Computed values

tetragonal CuAuSrGe2 in No. 119 was studied in DFT-r2SCAN, where its density of states within about 0.2 eV of the Fermi level equals 0.302 states/eV per atom.
Fe5RhPt2 in P3m1 was studied in DFT-r2SCAN, where its density of states within about 0.2 eV of the Fermi level equals 0.956 states/eV per atom, its spin polarisation near the Fermi level equals -62.64 % and its largest spin moment on one atom equals 3.088 μB.
rhombohedral Ga3Zn3Hf in No. 166 was studied in r2SCAN+SOC, where its density of states within about 0.2 eV of the Fermi level equals 0.254 states/eV per atom.
Within LAK, orthorhombic GaAlCuTe4 in No. 16 is found to have a density of states within about 0.2 eV of the Fermi level of 0.490 states/eV per atom.
Within DFT-PBEsol, tetragonal CuAg9 in No. 83 ((100) plane strained biaxially by +1.5%) is found to have a density of states within about 0.2 eV of the Fermi level of 0.262 states/eV per atom, an energy relative to the unstrained cell of 1.941 meV/atom and a mean in-plane stress, positive in tension of 1.349 GPa.
orthorhombic WNb3CN2 in No. 44 was studied in BEEF-vdW, where its density of states within about 0.2 eV of the Fermi level equals 0.369 states/eV per atom.
orthorhombic In4AuLiBa2 in No. 38 was studied in DFT-HSE06, where its density of states within about 0.2 eV of the Fermi level equals 0.384 states/eV per atom.
Cr4Al3 in I4/mmm (+1.6% biaxial strain in the (001) plane) was studied in TASK, where its density of states within about 0.2 eV of the Fermi level equals 1.097 states/eV per atom, its spin polarisation near the Fermi level equals 49.63 % and its largest spin moment on one atom equals 2.661 μB.
orthorhombic AgPtIr2Mo4 in No. 25 (+2.25% biaxial strain parallel to (001), zero out-of-plane strain) was studied in DFT-PBEsol, where its density of states within about 0.2 eV of the Fermi level equals 0.605 states/eV per atom, its energy relative to the unstrained cell equals 31.16 meV/atom and its mean in-plane stress, positive in tension equals 14.34 GPa.
Within WC, tetragonal BeCuSe2 in No. 122 (+1% uniaxial deformation along [110], cell otherwise fixed) is found to have a density of states within about 0.2 eV of the Fermi level of 0.681 states/eV per atom.
Mo4Pt5Pd in P4/mmm was studied in r2SCAN+SOC, where its density of states within about 0.2 eV of the Fermi level equals 0.818 states/eV per atom.
monoclinic Al2WTi2 in No. 12 (+2.4% biaxial strain parallel to (001), zero out-of-plane strain) was studied in DFT-r2SCAN, where its density of states within about 0.2 eV of the Fermi level equals 0.709 states/eV per atom, its energy relative to the unstrained cell equals 19.63 meV/atom and its mean in-plane stress, positive in tension equals 7.707 GPa.